Task: estimate the PET-OMat-S (machine-learned potential) result for Zn2STe (space group R3m) (+1.8% shear strain between [0001] and [1-100]) (remark: without LO-TO splitting).
Answer: top optical phonon 307 cm⁻¹

Q: What does LDA give for AlGaNP (space group P3m1) (remark: without LO-TO splitting)?
A: The top optical phonon is 720 cm⁻¹.